When AgMgCr4Se8 [F-43m] is calculated with DFT-r2SCAN, the 1D u$_{rms}$(Ag) at 0 K is 0.044 Å, the 1D u$_{rms}$(Mg) at 0 K is 0.058 Å, the 1D u$_{rms}$(Cr) at 0 K is 0.045 Å and the 1D u$_{rms}$(Se) at 0 K is 0.042 Å.
We ran DFT-r2SCAN on orthorhombic Ca$_3$AsN and found that its 1D u$_{rms}$(Ca) at 0 K is 0.054 Å, its 1D u$_{rms}$(As) at 0 K is 0.047 Å and its 1D u$_{rms}$(N) at 0 K is 0.057 Å.
When Ag1 F10 P1 Xe2 [I4/mcm] is calculated with r²SCAN+rVV10, the 1D u$_{rms}$(Ag) at 0 K is 0.050 Å, the 1D u$_{rms}$(P) at 0 K is 0.049 Å, the 1D u$_{rms}$(Xe) at 0 K is 0.044 Å and the 1D u$_{rms}$(F) at 0 K is 0.077 Å.
We ran DFT-r2SCAN on Co1 Hf4 P1 [P4/mcc] and found that its 1D u$_{rms}$(Hf) at 0 K is 0.031 Å, its 1D u$_{rms}$(Co) at 0 K is 0.042 Å and its 1D u$_{rms}$(P) at 0 K is 0.049 Å.
When Ag1 Cu1 O4 Sc2 [P$\bar{6}$m2] is calculated with DFT-r2SCAN, the 1D u$_{rms}$(Ag) at 0 K is 0.044 Å, the 1D u$_{rms}$(Cu) at 0 K is 0.052 Å, the 1D u$_{rms}$(Sc) at 0 K is 0.042 Å and the 1D u$_{rms}$(O) at 0 K is 0.053 Å.
We ran r²SCAN+U on AgFe(SeO4)2 [C2/m] and found that its 1D u$_{rms}$(Ag) at 0 K is 0.053 Å, its 1D u$_{rms}$(Fe) at 0 K is 0.043 Å, its 1D u$_{rms}$(Se) at 0 K is 0.038 Å and its 1D u$_{rms}$(O) at 0 K is 0.066 Å.
We ran DFT-r2SCAN on Ge2 Nb2 Ru3 [R3m] and found that its 1D u$_{rms}$(Nb) at 0 K is 0.032 Å, its 1D u$_{rms}$(Ru) at 0 K is 0.031 Å and its 1D u$_{rms}$(Ge) at 0 K is 0.038 Å.
We ran DFT-r2SCAN on Sr3CaSn4O12 [Pm] and found that its 1D u$_{rms}$(Sr) at 0 K is 0.040 Å, its 1D u$_{rms}$(Ca) at 0 K is 0.052 Å, its 1D u$_{rms}$(Sn) at 0 K is 0.029 Å and its 1D u$_{rms}$(O) at 0 K is 0.058 Å.
We ran DFT-r2SCAN on Bi1 In1 O3 [Pnma] and found that its 1D u$_{rms}$(Bi) at 0 K is 0.032 Å, its 1D u$_{rms}$(In) at 0 K is 0.033 Å and its 1D u$_{rms}$(O) at 0 K is 0.061 Å.
We ran DFT-r2SCAN on Cr [Im$\bar{3}$m] and found that its 1D u$_{rms}$(Cr) at 0 K is 0.038 Å.
We ran DFT-r2SCAN on C6 Co1 N6 Y1 [P6$_3$/mmc] and found that its 1D u$_{rms}$(Y) at 0 K is 0.037 Å, its 1D u$_{rms}$(Co) at 0 K is 0.039 Å, its 1D u$_{rms}$(C) at 0 K is 0.066 Å and its 1D u$_{rms}$(N) at 0 K is 0.081 Å.
When B1 Cu2 Ga1 Se4 [I$\bar{4}$] is calculated with DFT-r2SCAN, the 1D u$_{rms}$(Cu) at 0 K is 0.051 Å, the 1D u$_{rms}$(Ga) at 0 K is 0.043 Å, the 1D u$_{rms}$(B) at 0 K is 0.060 Å and the 1D u$_{rms}$(Se) at 0 K is 0.039 Å.
When Ba2Ag2TeSeF2 [P4mm] is calculated with DFT-r2SCAN, the 1D u$_{rms}$(Ag) at 0 K is 0.055 Å, the 1D u$_{rms}$(Ba) at 0 K is 0.039 Å, the 1D u$_{rms}$(Te) at 0 K is 0.041 Å, the 1D u$_{rms}$(Se) at 0 K is 0.047 Å and the 1D u$_{rms}$(F) at 0 K is 0.067 Å.
When Pb3 Se1 Zr5 [P6$_3$/mcm] is calculated with DFT-r2SCAN, the 1D u$_{rms}$(Zr) at 0 K is 0.038 Å, the 1D u$_{rms}$(Pb) at 0 K is 0.031 Å and the 1D u$_{rms}$(Se) at 0 K is 0.039 Å.
When Ag1 C1 K1 O3 [Ibca] is calculated with DFT-r2SCAN, the 1D u$_{rms}$(K) at 0 K is 0.059 Å, the 1D u$_{rms}$(Ag) at 0 K is 0.046 Å, the 1D u$_{rms}$(C) at 0 K is 0.056 Å and the 1D u$_{rms}$(O) at 0 K is 0.067 Å.
We ran r²SCAN+U on NaCrSi$_2$O$_6$ pyroxene and found that its 1D u$_{rms}$(Na) at 0 K is 0.063 Å, its 1D u$_{rms}$(Cr) at 0 K is 0.035 Å, its 1D u$_{rms}$(Si) at 0 K is 0.039 Å and its 1D u$_{rms}$(O) at 0 K is 0.054 Å.